{"formula": "Cu1 Rb1 Se1", "sg": "P-6m2", "xc": "DFT-PBEsol", "c44 [GPa]": 16.17, "Voigt-Reuss-Hill Poisson ratio ν_VRH": 0.252, "longitudinal sound speed in the polycrystalline material [km s⁻¹]": 3.749, "speed of sound (shear waves, polycrystal) [km s⁻¹]": 2.159, "Debye temperature derived from elastic moduli [K]": 242.8}
{"formula": "Na2YBiTe4", "sg": "P2/m", "case": "-2% biaxial strain in the (100) plane", "xc": "evGW@r2SCAN", "theoretical Eg^dir [eV]": 2.503}
{"formula": "As1 Ca5 P7", "sg": "Cm", "xc": "PET-OMat-S (machine-learned potential)", "formation enthalpy [eV per atom]": -0.90}
{"formula": "Al3 Hf2 Pd1", "sg": "R-3m", "case": "constrained to the Hf2NiAl3 lattice", "xc": "DFT-r2SCAN", "phonon resistivity ρph perpendicular to c at T = 300 K [μΩ-cm]": 31.22, "300 K lattice-scattering resistivity along c [μΩ-cm]": 19.24, "EPC constant λ": 0.310, "conduction-electron mean free path at 300 K [nm]": 6.394}